a Si dangling bond (backed by two Si and one Ge) with added Cl near the interface of SiO2 on Si0.5Ge0.5(001) strained to Si, 0.8 Å into the Si0.5Ge0.5 from interface 2 by HSE06 (remark: one site in one model; shallow levels aren't counted; a lower structure may be missing) => thermodynamically stable charge state for all Fermi levels in the Si0.5Ge0.5 gap 0.00 e
Si dangling bond (backed by two Si and one Ge) with added F near the interface of HfO2/SiO2 on Si0.5Ge0.5(001) strained to Si, 0.6 Å into the Si0.5Ge0.5 from interface 4, the lower (001) face of Si0.5Ge0.5 against SiO2 by r²SCAN (remark: one site in one model; shallow levels aren't counted; a lower structure may be missing) => thermodynamically stable charge state for all Fermi levels in the Si0.5Ge0.5 gap 0.00 e
Ge vacancy with added 4 H near the interface of pseudomorphic Si0.5Ge0.5 on Si(001), 3.5 Å into the Si0.5Ge0.5 from interface 1 by r²SCAN (remark: one site in one model; shallow levels aren't counted) => thermodynamically stable charge state for all Fermi levels in the Si0.5Ge0.5 gap 0.00 e